First-principles data

We ran DFT-r2SCAN on NbTaP$_2$ [Imm2] (+2.4% biaxial strain in the (010) plane, other dimensions held) and found that its strain energy is 23.95 meV/atom and its average in-plane normal stress (+ tensile, − compressive) is 9.813 GPa. When ReMoS$_3$Se [Pmm2] (-2.4% biaxial strain in the (010) plane) is calculated with rev-vdW-DF2, the a-axis lattice constant is 3.084 Å, the cell length b is 12.70 Å, the c lattice constant is 5.399 Å, the volumetric mass density is 7.181 g/cm^3, the average nearest-neighbor distance is 2.418 Å and the d$_{min}$(Se–first shell) is 2.533 Å.